diffusion of the interstitial H along the coincidence interface of Si-terminated CoSi2(111) with β-Si3N4(0001), matched at 4:1 surface cells, rotated by 0°, Si3N4 strained by -1.2% and -1.2%
functional: r2SCAN
remark: this method missed its lab check; an idealized interface; depends on the coverage, as the cell is narrow
energy of the defect at the boundary minus that of the same defect in bulk CoSi2: -1.55 eV

diffusion of the pair of substitutional P and a vacancy on Co sites along the Σ5 (310)[001] symmetric tilt grain boundary in fluorite CoSi2
functional: PBEsol
remark: not checked against measurements; the defect's lowest form includes an antisite, and might come apart
energy of the defect at the boundary minus that of the same defect in bulk CoSi2: -2.48 eV

diffusion of the interstitial O along the coincidence interface of Si-terminated CoSi2(111) with Ta-terminated WC-type TaN(0001), matched at 7:12 surface cells, rotated by 10.9°, TaN strained by -2.2% and -2.2%
functional: r2SCAN
remark: this method missed its lab check; an idealized interface
energy of the defect at the boundary minus that of the same defect in bulk CoSi2: -1.56 eV